LAK on r2SCAN geometries gives an O atom (bonded to 3 In; 3.36 Å from the defect) at an O vacancy holding two H (charge +2; as one H on metal and a hydroxyl; the missing O was bonded to 1 In and 3 Zn; nearest metals Zn at 1.9 Å, In at 1.9 Å, Zn at 2.0 Å, Zn at 3.1 Å and Zn at 3.2 Å) in low-density a-InGaZnO4 (ρ = 4.75 g/cm³) (remark: such values missed their lab check; a learned potential made the glass) a ¹⁷O QCC (C_Q) of 5.10 MHz.